Computed values

| Crystal | System | Functional | Remark | Bond length d(O-Si) [angstrom] | Oxygen–tungsten bond distance to the adsorbate [angstrom] |
|---|---|---|---|---|---|
| amorphous SiO2 with 4.1 OH per nm² | surface O atom (bonded to Si, and to W of the adsorbate; 0.5 Å below the adsorbate-free surface's top heavy atom) beside reacted WF6 (split into F5W (on O) and F (on Si)), coverage 0.69 per nm² | r2SCAN+rVV10 | one small patch, and a learned potential made the glass; the surface is metastable, as it has a lower form; other products may be lower | 1.65 | 1.85 |